Calculated properties

Task: estimate the DFT (r2SCAN) result for Sr<sub>2</sub>ScPuO<sub>6</sub> in P2<sub>1</sub>/c, No. 14.
Answer: electron density of states mass 27 m_e, effective density of conduction states at 300 K 3.4e+21 per cm³, distance to the next conduction band of its spin 0.00 eV, distance to the conduction bottom of the other spin 0.40 eV, hole mass 8.7 m_e and hole density of states mass 8.3 m_e

Task: estimate the DFT (r2SCAN) result for podlesnoite (BaCa<sub>2</sub>(CO<sub>3</sub>)<sub>2</sub>F<sub>2</sub>).
Answer: electron density of states mass 2.1 m_e, effective density of conduction states at 300 K 7.7e+19 per cm³, distance to the next conduction band 0.33 eV, hole mass 4.4 m_e, hole density of states mass 6.3 m_e and effective density of valence states at 300 K 4e+20 per cm³

Q: What does r2SCAN+rVV10 give for (O2)SnF5 in C2?
A: The electron density of states mass is 22 m_e, the effective density of conduction states at 300 K is 2.5e+21 per cm³, the distance to the next conduction band of its spin is 4.31 eV, the distance to the conduction bottom of the other spin is 0.66 eV, the hole mass is 30 m_e and the hole density of states mass is 17 m_e.

Task: estimate the DFT (r2SCAN) result for NaHg<sub>2</sub>F<sub>5</sub> in Cmcm, No. 63.
Answer: electron density of states mass 0.52 m_e, effective density of conduction states at 300 K 9.3e+18 per cm³, distance to the next conduction band 1.04 eV, hole mass 3.3 m_e, hole density of states mass 6.2 m_e and effective density of valence states at 300 K 3.9e+20 per cm³